We ran PET-OMat-S (machine-learned potential) on hexagonal Al3PdSr2 in P-6m2 and found that its ΔE_f is -0.4 eV/atom.
We ran r2SCAN on monoclinic GeSiW2 in P2/m and found that its ΔE_f is 0.4 eV/atom.
When Ag3AsS4 in I-42m is calculated with PBEsol, the ΔE_f is -0.1 eV/atom.
When Li2CdGeS3Se in Cm is calculated with r2SCAN, the ΔE_f is -1.0 eV/atom.
We ran PBEsol on cubic La3OSn in Pm-3m and found that its ΔE_f is -1.6 eV/atom.
We ran r2SCAN+D3(BJ) on orthorhombic yttrium niobate (YNbO4) in Cmmm and found that its ΔE_f is -3.3 eV/atom.
When rhombohedral GaO6V3 in R3 is calculated with LDA (remark: doubtful: it includes the strain energy of another functional's geometry), the ΔE_f is -2.4 eV/atom.
We ran PET-MAD-S 1.6 (machine-learned potential) on rhombohedral GaIn4NSb4 in R3m and found that its ΔE_f is 0.0 eV/atom.